{"formula": "hexagonal Y3AlN2", "sg": "P63/mmc, No. 194", "xc": "DFT (r2SCAN)", "square root of the Fermi-surface average of v_F² [10⁵ m/s]": 5.16, "ωp (E ∥ a) [eV]": 4.40, "ωp,b [eV]": 4.40, "ωp (E ∥ c) [eV]": 1.20}
{"formula": "tetragonal CaB3C", "sg": "P4/mbm, No. 127", "xc": "DFT (r2SCAN)", "square root of the Fermi-surface average of v_F² [10⁵ m/s]": 7.15, "ωp (E ∥ a) [eV]": 3.65, "ωp,b [eV]": 3.65, "ωp (E ∥ c) [eV]": 4.54}
{"formula": "cubic KBaBiNbO6", "sg": "F-43m, No. 216", "xc": "DFT (r2SCAN)", "square root of the Fermi-surface average of v_F² [10⁵ m/s]": 5.24, "ωp (E ∥ a) [eV]": 3.00, "ωp,b [eV]": 3.00, "ωp (E ∥ c) [eV]": 3.00}
{"formula": "hexagonal HgNbS2", "sg": "P63/mmc, No. 194", "xc": "DFT (r2SCAN)", "square root of the Fermi-surface average of v_F² [10⁵ m/s]": 3.51, "ωp (E ∥ a) [eV]": 3.78, "ωp,b [eV]": 3.78, "ωp (E ∥ c) [eV]": 0.83}